Y2Pt6Al (space group C2/m), (001) surface, 18.0 Å film; r²SCAN; electronic DOS in a window of about ±0.2 eV centered on the Fermi energy 0.434 states/eV per atom
Au5Ag4Al (space group P4/mmm, #123); r²SCAN; electronic DOS in a window of about ±0.2 eV centered on the Fermi energy 0.256 states/eV per atom
ScNiSn, film, in (100) orientation,, about 10 Å thick, with In for the outermost Sn; PBEsol; electronic DOS in a window of about ±0.2 eV centered on the Fermi energy 0.688 states/eV per atom
La4AgIn (space group P4/mmm, #123); PBEsol; electronic DOS in a window of about ±0.2 eV centered on the Fermi energy 1.108 states/eV per atom; VRH shear modulus G 15.43 GPa; Hill-averaged Young's modulus 40.00 GPa; single-crystal elastic constant C11 59.73 GPa; single-crystal elastic constant C12 36.50 GPa; single-crystal elastic constant C13 25.29 GPa